DFT results

PW91 run on MnNiZn2Te4 (manganese nickel zinc telluride) [Pmm2, No. 25], phosphorus substituting for tellurium (PTe) (next to 2 Mn and 2 Zn), under +2% of biaxial strain in the (001) plane ({001} on the underlying tetragonal axes), 25% P (remark: doubtful: the moment doesn't fit the electron count, so bands are partly filled on this k-mesh) finished: theoretical E_gap (HOMO-LUMO) = 0.000 eV